[r2SCAN+rVV10] hexagonal AcCl2F in P6_3/mmc: calculated band gap of the free-standing monolayer = 6.01 eV
[r2SCAN+rVV10] rhombohedral CuWCl6 in R3: magnetic moment per atom = 0.1 Bohr magnetons per atom
[DFT (r2SCAN)] K3Co5S9 in Cm: mean atomic volume = 18 Å³/atom
[DFT (r2SCAN)] Fe4Co3Rh in R-3m: formation enthalpy = -0.2 eV atom⁻¹
[hybrid DFT (HSE06)] monoclinic Lu2O2(SO3) in Cc: calculated electronic band gap = 5.4 eV
[r2SCAN+rVV10] Tl2Ag2HfTe4 in C222: magnetic moment per atom = 0.0 Bohr magnetons per atom
[DFT (r2SCAN)] Na5TlO4 in P21212: density = 4.32 g/cc, ΔE vs. competing phases = 24 meV/atom, cohesion energy = 3.20 eV atom⁻¹
[hybrid DFT (HSE06)] cubic Mg3BeSe4 in P-43m: calculated electronic band gap = 3.7 eV
[DFT (r2SCAN)] monoclinic AuI2 in C2/c: calculated electronic band gap = 0.6 eV
[DFT (r2SCAN)] hexagonal Ta2CAs in P6_3/mmc: mean atomic volume = 14 Å³/atom
[DFT (r2SCAN)] tetragonal YNi2Sn2 in I4/mmm: calculated electronic band gap = 0.0 eV
[DFT (r2SCAN)] MgAl2GeO6 in P-1: magnetic moment per atom = 0.0 Bohr magnetons per atom